DFT results

| compound | symmetry | system | theory | remark | result |
|---|---|---|---|---|---|
| CaMgAgGa | F4̄3m | - | PET-OMAD-S (machine-learned potential) | - | frequency of the lowest Γ-point optical mode (negative values denote imaginary frequencies) 81.91 cm⁻¹ |
| BaScSiF | P4/nmm | -1.5% biaxial strain parallel to (100) | MACE-MPA-0 (machine-learned potential) | - | frequency of the lowest Γ-point optical mode (negative values denote imaginary frequencies) 60.05 cm⁻¹ |
| CrCdInF₆ | P312 | with the lattice vectors of MoCdInF₆ | hybrid DFT (HSE06) | - | frequency of the lowest Γ-point optical mode (negative values denote imaginary frequencies) 30.58 cm⁻¹ |
| Li4BaSb2 | R-3m | - | DFT (PBEsol) | - | frequency of the lowest Γ-point optical mode (negative values denote imaginary frequencies) 61.42 cm⁻¹ |
| FrLuTe₂ | P6₃/mmc | - | r²SCAN+D3(BJ) | - | frequency of the lowest Γ-point optical mode (negative values denote imaginary frequencies) 25.92 cm⁻¹; direction-averaged optical dielectric constant 6.138; static refractive index n(0) averaged over directions 2.478; birefringence (n_e − n_o) -0.178 |
| BaAuSn | Imm2 | - | PET-OMat-S (machine-learned potential) | - | frequency of the lowest Γ-point optical mode (negative values denote imaginary frequencies) 40.98 cm⁻¹ |
| CdBeSSe | Pmn21 | +2.4% biaxial strain in the (001) plane | DFT (PBEsol) | - | frequency of the lowest Γ-point optical mode (negative values denote imaginary frequencies) 47.81 cm⁻¹; direction-averaged optical dielectric constant 6.336; static refractive index n(0) averaged over directions 2.517 |
| CsLiSnBr₄Cl₂ | C2 | -3% biaxial strain parallel to (001) | DFT (r2SCAN) | - | frequency of the lowest Γ-point optical mode (negative values denote imaginary frequencies) 28.43 cm⁻¹ |
| Na₂Rb₂SSe | P4mm | - | DFT (PBEsol) | doubtful: two programs disagree under PBEsol | frequency of the lowest Γ-point optical mode (negative values denote imaginary frequencies) -79.31 cm⁻¹ |
| Li₂Hg₂PSb | R3m | - | DFT (r2SCAN) | - | frequency of the lowest Γ-point optical mode (negative values denote imaginary frequencies) 27.14 cm⁻¹ |
| Ag₂PS₃ | Imm2 | with the lattice vectors of Ag₂AsS₃ | MACE-MPA-0 (machine-learned potential) | - | frequency of the lowest Γ-point optical mode (negative values denote imaginary frequencies) -114.5 cm⁻¹ |
| BeMgSn₂As₄ | I4̄2m | - | DFT (r2SCAN) | - | frequency of the lowest Γ-point optical mode (negative values denote imaginary frequencies) 78.81 cm⁻¹ |
| InGaPSb | R3m | - | SevenNet-0 (machine-learned potential) | - | frequency of the lowest Γ-point optical mode (negative values denote imaginary frequencies) 29.14 cm⁻¹ |
| Ni3Al2Bi | P-6m2 | - | DFT (r2SCAN) | - | frequency of the lowest Γ-point optical mode (negative values denote imaginary frequencies) 115.5 cm⁻¹ |
| Ti₂N | R3̄m | under an applied pressure of 8 GPa | PET-OMat-S (machine-learned potential) | - | frequency of the lowest Γ-point optical mode (negative values denote imaginary frequencies) 239.1 cm⁻¹ |
| Cs₂SnCl₂I₂ | I4/mmm | - | DFT (PBEsol) | - | frequency of the lowest Γ-point optical mode (negative values denote imaginary frequencies) 24.68 cm⁻¹ |
| RbAgCl₂ | P4/nmm | - | PET-OMat-S (machine-learned potential) | - | frequency of the lowest Γ-point optical mode (negative values denote imaginary frequencies) 28.81 cm⁻¹ |
| Pt₅In | P6̄2m | +1.6% biaxial strain parallel to (0001) | DFT (r2SCAN) | - | frequency of the lowest Γ-point optical mode (negative values denote imaginary frequencies) 62.42 cm⁻¹ |
| B2 FeV | - | -2% biaxial strain parallel to (001) | DFT-LDA | - | frequency of the lowest Γ-point optical mode (negative values denote imaginary frequencies) 193.0 cm⁻¹ |
| CsCl-type IrAl | - | +0.75% biaxial strain parallel to (110) | DFT (r2SCAN) | - | frequency of the lowest Γ-point optical mode (negative values denote imaginary frequencies) 277.3 cm⁻¹ |
| Ir₂Si | I4/mmm | with the lattice vectors of Pt₂Si | DFT (PBEsol) | - | frequency of the lowest Γ-point optical mode (negative values denote imaginary frequencies) 107.4 cm⁻¹ |
| Li2TlInI4 | P2/m | - | MACE-MPA-0 (machine-learned potential) | - | frequency of the lowest Γ-point optical mode (negative values denote imaginary frequencies) 17.42 cm⁻¹ |
| Y2Sc3N5 | R3m | - | DFT (PBEsol) | - | frequency of the lowest Γ-point optical mode (negative values denote imaginary frequencies) 44.65 cm⁻¹; direction-averaged optical dielectric constant 6.822; static refractive index n(0) averaged over directions 2.612; birefringence (n_e − n_o) -0.021 |
| MoN | P6₃/mmc | - | DFT (PBEsol) | - | frequency of the lowest Γ-point optical mode (negative values denote imaginary frequencies) 115.5 cm⁻¹ |
| Sr₂RuH₆ | Fm3̄m | +2% biaxial strain parallel to (001) | DFT (PBEsol) | - | frequency of the lowest Γ-point optical mode (negative values denote imaginary frequencies) 125.9 cm⁻¹; direction-averaged optical dielectric constant 4.413; static refractive index n(0) averaged over directions 2.101; birefringence (n_e − n_o) -0.007 |
| MgAg₂SiTe₄ | I4̄2m | -3% biaxial strain parallel to (100) | MACE-MPA-0 (machine-learned potential) | - | frequency of the lowest Γ-point optical mode (negative values denote imaginary frequencies) 30.60 cm⁻¹ |
| Bi4P2Se3 | P-3m1 | - | r²SCAN+D3(BJ) | - | frequency of the lowest Γ-point optical mode (negative values denote imaginary frequencies) 20.94 cm⁻¹ |
| W₃CrSi₂C₆ | P3m1 | - | DFT (r2SCAN) | - | frequency of the lowest Γ-point optical mode (negative values denote imaginary frequencies) 42.79 cm⁻¹ |
| BaZrCu | P4/nmm | - | DFT (PBEsol) | - | frequency of the lowest Γ-point optical mode (negative values denote imaginary frequencies) 61.09 cm⁻¹; phonon-limited basal-plane resistivity at 300 K 79.89 μΩ-cm; c-axis electron-phonon resistivity at 300 K 182.6 μΩ-cm; electron-phonon coupling strength λ 1.032; electron mean free path (EMFP) at 300 K 1.646 nm |
| V₄GaGeC₂ | P6̄m2 | - | PET-OMat-S (machine-learned potential) | - | frequency of the lowest Γ-point optical mode (negative values denote imaginary frequencies) 105.9 cm⁻¹ |
| YNbO₄ | P2/c | [100] axis strained uniaxially by +2.4% | DFT (r2SCAN) | - | frequency of the lowest Γ-point optical mode (negative values denote imaginary frequencies) 143.6 cm⁻¹ |
| Ge2SSeTe2 | P3m1 | - | r²SCAN+rVV10 | - | frequency of the lowest Γ-point optical mode (negative values denote imaginary frequencies) 21.48 cm⁻¹ |